DFT results

[DFT (LDA)] TiIrO4 (Cmmm), (100) surface, 12.8 Å film: theoretical Eg = 0.00 eV
[DFT-PBE] GeBi2Te4, neutral Bi vacancy (site 2 of 2) in a sheet, under +1% of biaxial strain in its plane, 28-atom cell (remark: doubtful: the moment doesn't fit the electron count, so bands are partly filled on this k-mesh): total magnetic moment per cell = 0.785 μ_B, highest spin magnetic moment among all atomic sites = 0.142 μ_B
[DFT-PBE] Au (Im-3m), (110) surface, 6.9 Å film (remark: doubtful: it includes the strain energy of another functional's geometry): surface energy per unit area = 0.70 J m-2 [experimental value: Au (Fm-3m): mean surface energy 1.41 J/m² (near melting point)]
[DFT-PBE] monoclinic Fe2CoNiB4 (No. 6), neutral iron antisite on the nickel site (FeNi), 32-atom simulation cell: DOS within ~0.4 eV of EF = 0.622 states/eV per atom, spin polarization near EF = -43.96 %, total magnetic moment per cell = 7.386 μ_B, highest spin magnetic moment among all atomic sites = 1.138 μ_B